DFT results

Formula & System & Theory & E_vac − E_CBM [eV] \\
\hline
tetragonal AgTaO₃ & (100)-oriented surface, t_film = 5.5 Å & HSE06 & 3.08 \\